Calculated properties

formula, system, functional, remark, average H–N ICOHP of added H bonded to 1 N [eV], ICOBI-derived mean bond order of H–N bonds formed by added H having 1 N in the first coordination shell
"initially bare β-Si3N4(10-10), after adsorbing 3.0 HBr per nm²", 1.32 nm² cell, r2SCAN+rVV10, "a rebuilt layer, which a real surface needn't reach; from a provisional projection", -8.59, 0.83